Calculated properties

- amorphous In-Zn oxide (In:Zn = 5:1), Zn atom (bonded to 4 O; 3.44 Å from the defect) at interstitial H (charge +1; as a hydroxyl; nearest metals Zn at 2.5 Å, In at 2.6 Å, In at 2.6 Å, In at 3.0 Å and Zn at 3.2 Å): DFT (r2SCAN) (remark: such values missed their lab check; a learned potential made the glass) quadrupole coupling C_Q of ⁶⁷Zn 22.7 MHz, field-gradient asymmetry η 0.42
- titanium silicide TiSi in Pnma, random distribution of Ti on the Si sublattice, 24% Si-site defects, equivalent to 12.0 in every 100 lattice sites, spins initialized ferromagnetically: DFT (PBEsol) (remark: the lattice partly rebuilt itself on relaxing; a cell changed shape, which a film might not allow; relaxed without spin) typical distance from Si to the nearest Si 2.44 Å, typical distance from Si to the nearest Ti 2.53 Å, typical distance from Ti to the nearest Ti 2.68 Å
- amorphous In-Ga-Zn oxide (In:Ga:Zn = 1:1:2), O atom (bonded to 1 In and 3 Zn; 2.73 Å from the defect) at an O vacancy holding one H (charge -1; as H on metal; the missing O was bonded to 1 Ga and 2 Zn; nearest metals Zn at 1.6 Å, Ga at 1.7 Å, Zn at 2.1 Å, Zn at 3.2 Å and Ga at 3.3 Å): HSE06 on r2SCAN geometries (remark: such values missed their lab check; a learned potential made the glass; it may ionize in a larger cell; metals trap two of the electrons, and in HSE06 such forms are almost never as stable as charge +1) quadrupole coupling C_Q of ¹⁷O 3.71 MHz
- SiHF₂ adsorbate on the Si-terminated (021) surface of ZrSi₂ (axis setting c < a < b): rev-vdW-DF2 net Bader charge on the adsorbate -0.44 e, work function change on adsorption (one adsorbate per 0.92 nm²) 0.23 eV, highest harmonic wavenumber of the adsorbate 1769 cm-1
- Re in P6₃/mmc, C–vacancy complex, C adjacent to 5 Re: PBEsol on rescaled r2SCAN geometries (remark: not checked against measurements) binding energy of interstitial C to the vacancy (positive if they attract, without zero-point energy) 0.57 eV, binding energy of interstitial C to the vacancy (positive if they attract, with zero-point energy from r2SCAN) 0.58 eV
- wet-etch step in which aqueous OH⁻ breaks the Sn-O bond of the SnO₂ cluster model Sn(OH)₃-OSn(OH)₃, 1 M etchant, +3 explicit H2O, hydrolytic cleavage: ωB97M-V/SMD//B3LYP-D4 (remark: this method missed its lab check; the metal has fewer neighbors than in many solids, so may react far more easily than its film; the metal may hold too few waters; ωB97M-V's barriers on metals are below measured ones; forms with a further bridge, which can be much lower, were left out) gas-phase electronic part of the Gibbs energy barrier at 25 °C 32.9 kJ/mol, continuum solvation part of the Gibbs energy barrier at 25 °C 7.4 kJ/mol, zero-point part of the Gibbs energy barrier at 25 °C 2.0 kJ/mol, thermal enthalpy part of the Gibbs energy barrier at 25 °C -2.8 kJ/mol, entropic (-TΔS) part of the Gibbs energy barrier at 25 °C 5.6 kJ/mol
- hydroxylated α-Al2O3(0001), with 15.3 bridging OH per nm², band of the bend of OH bonded to two Al (the highest in wavenumber of 3 such; one mode per cell) at the reacting site after the step O-H* + O-Hf(OH)3* → (O)2Hf(OH)2* + H2O (earlier: HfCl4 binds at O-H and loses Cl as HCl, then H2O replaces the grafted group's Cl with OH, releasing HCl (three times)), 1.4 nm² cell: DFT (PBEsol) (remark: such values missed their lab check in r2SCAN+rVV10; the product may have lower forms) harmonic wavenumber 1005 cm-1
- SiC in P6₃mc, interstitial copper at the (0001) quadruple Shockley stacking fault, (4,4) in Zhdanov notation,, 4H polytype, Zhdanov notation read towards the Si face, charge state +1: r2SCAN (VASP) Bader charge of Cu (on the lowest site near the fault's middle) 0.3 e, shortest Cu-C distance (on the lowest site near the fault's middle) 1.966 Å
- bare Ge(100) slab with p(2×2) dimer buckling, intact adsorbed BuSH, θ = 0.78 nm⁻²: r2SCAN on r2SCAN+rVV10 geometries shift of the vacuum level by the adsorbate (relative to the adsorbate-free surface) -0.70 eV
- m-HfO₂, Y_Hf–La_Hf complex, charge -1, spin 1/2, about C1 symmetry, nucleus: Y with 7 O at 2.15 to 2.46 Å, part of the defect, 2.17 Å from the atom with the most spin: PBEsol on HSE06 geometries (remark: this charge is never the stable one) net spin on the atom (in its Voronoi cell) -0.005 electrons
- amorphous In-Zn oxide (In:Zn = 1:5), O atom (bonded to 2 In and 2 Zn at 1.98 to 2.18 Å), defect-free, quenched sample 3: r2SCAN with semicore states (remark: such values missed their lab check; a learned potential made the glass) quadrupole coupling C_Q of ¹⁷O -1.07 MHz
- rhombohedral AlF3, bismuth-on-aluminum substitution: hybrid DFT (HSE06) (remark: spin-orbit coupling matters here, and is left out; the host's gap may be too narrow) transition level above valence band (+1/0) 2.46 eV, transition level below conduction band (+1/0) 8.09 eV
- w-AlN, Zr_Al–Si_Al complex, charge +1, spin 1/2, about C1 symmetry, nucleus: Si with 4 N at 1.73 to 1.79 Å, part of the defect, 3.25 Å from the atom with the most spin: r2SCAN on HSE06 geometries net spin on the atom (in its Voronoi cell) 0.014 electrons
- clean Al(111) surface, band of the C-H stretch of CH bonded to two C and Ru (5 modes per cell) at the reacting site after the step RuCp2 → Ru(C5H5)* + C5H5*, 1.1 nm² per periodic cell: rev-vdW-DF2 (remark: not checked against measurements; the product may have lower forms) infrared intensity (per cell, field normal to the surface) 2.4 km/mol
- rutile SnO₂ in P4₂/mnm, Zn_Sn–Nb_Sn complex, ground-state structure at each charge state q: HSEsol (remark: not checked against measurements) lowest principal value of the elastic dipole (positive if it expands the crystal) (charge -1, Fermi level at the valence band top) -3.3 eV, middle principal value of the elastic dipole (positive if it expands the crystal) (charge -1, Fermi level at the valence band top) -2.2 eV, highest principal value of the elastic dipole (positive if it expands the crystal) (charge -1, Fermi level at the valence band top) 2.2 eV
- an adlayer of CO on Rh(100), 1.16 nm² cell: RPBE//rev-vdW-DF2 (remark: a forced packing, past saturation; lies above a mixture of thinner and denser layers in rev-vdW-DF2) mean adsorption energy per adsorbate (negative if bound) (14.6 per nm²) -0.88 eV
- OH-terminated amorphous InGaZnO₄ (6.9 OH nm⁻²), band of the O-H stretch of OH bonded to Ga and In (one mode per cell) at the reacting site after the step O-SiH2(NHtBu)* + H2O → O-SiH2(OH)* + tBuNH2 (earlier: SiH2(NHtBu)2 binds at O-H and loses NHtBu as tBuNH2), 1.2 nm² per periodic cell: r2SCAN+rVV10 (remark: not checked against measurements; one small patch, and a learned potential made the glass; the product may have lower forms) infrared intensity (per cell, field normal to the surface) 16 km/mol
- structurally rearranged amorphous Si₃N₄ surface bearing NH₂ and NH groups, one impact of a neutral 25 eV He atom, incident along the normal, aimed at a point 0.1 Å from the highest Si atom, on a line that passes 0.60 Å from H 0.7 Å above the top and 0.66 Å from N at the top, slab at 0 K: r2SCAN molecular dynamics (remark: not checked against measurements; one trajectory, not a mean; a learned potential made the glass) kinetic energy of the reflected He 15.22 eV, share of its energy that the reflected He keeps 60.9 %, exit angle of the reflected He (from the normal) 81 degrees, scattering angle of the reflected He (from its incident direction) 99 degrees
- (001)Si/Al₂O₃ structure, Al atom (bonded to 3 O at 1.79 to 1.81 Å and 1 Al at 2.46 Å; 1.6 Å from the defect's centre; 6.9 Å into the amorphous Al2O3 from the other interface) at an O vacancy (charge 0; 6.7 Å into the amorphous Al2O3 from the interface) in a stack: HSE06 ΔSCF (remark: atoms' shifts narrowly missed their lab check; one small model of the interface; includes a wider rearrangement of the stack; the frozen core made Al's shifts 12% off in test molecules) core-level Al 2p binding-energy shift (relative to the same atom without the defect) -0.91 eV
- a-InGaZnO (In:Ga:Zn = 2:1:3), O atom (bonded to 1 In, 2 Ga and 1 Zn at 1.90 to 2.32 Å), undefected host, quenched structure no. 7: r2SCAN with semicore states (remark: such values missed their lab check; a learned potential made the glass) quadrupole coupling C_Q of ¹⁷O -1.56 MHz
- thermal ALD of Co on Co(0001) using CoH(PF₃)₄ and (CH₃)₂NNH₂, doses: 10 Pa for 2 s then 100 Pa for 10 s, with 5 s purges: a mean-field microkinetic model on optB88-vdW//rev-vdW-DF2 (worse than guessing on published processes) (remark: this model missed its lab check; saturation is unsure, as dense layers rebuild the surface; unlimited, CVD-like growth from an endless supply of gas, with solid C favoured; not yet steady) net Co growth per cycle (200 °C) 0.91 atoms/nm²
- (101) face of α-cristobalite SiO₂ carrying 4.9 NH₂ per nm², etch step (*O)3SiF + HCl(g) → (*O)2SiClF + *OH (HCl breaking the Si-O back bond), A_cell = 1.63 nm²: r2SCAN+rVV10 (remark: the surface is metastable, as it has a lower form) change in the cell's outward dipole (with the products adsorbed, from the surface before the step) -0.29 e Å
- Si(100)-(2×1), with one NH2 and one H on each dimer, and every NH2 on the same side of the row, F atom (in C4F6; bonded to C; one of 6 alike) of reacted hexafluorobutadiene (turned into C4H4F6N2 (with H4N2 from the slab, on Si)), coverage 0.85 per nm²: PBEsol ΔSCF on r2SCAN+rVV10 geometries (remark: its lab check passed, but had no case like this; other products may be lower) core-level F 1s binding energy (from the vacuum level of the adsorbate-free surface, calibrated to one measured line) 690.96 eV
- transition state of the gas-phase silylation Cu(iPr-amd) + SiH2Cl2 → Cu(SiHCl2) + HiPr-amd, singlet path; HiPr-amd: N,N'-diisopropylacetamidine, iPr-amd: N,N'-diisopropylacetamidinate: ωB97X-D3(BJ) Cu-N distance (breaking bond) 1.88 Å, Cu-N Mayer bond order (breaking bond) 0.72, H-Si distance (breaking bond) 1.69 Å, H-Si Mayer bond order (breaking bond) 0.74, Cu-Si distance (forming bond) 2.66 Å, Cu-Si Mayer bond order (forming bond) 0.17